Calculated properties

α-cristobalite SiO2(101) surface with 4.9 Si-CH3 groups per nm², surface Si atom (bonded to 3 O, and to F of the adsorbate; 2.3 Å below the adsorbate-free surface's top heavy atom) beside reacted NF3 (split into CH3F2N (with CH3 from the slab, with no bond to the surface) and F (on Si)), coverage 0.61 per nm² by HSE06 ΔSCF on r2SCAN+rVV10 geometries (remark: its lab check passed, but had no case like this; other products may be lower) => Si 2p3/2 binding energy (referenced to the vacuum level of the adsorbate-free surface, calibrated to one measured line) 108.14 eV, EB(Si 2p3/2) − EB(substrate Si 2p3/2) 0.68 eV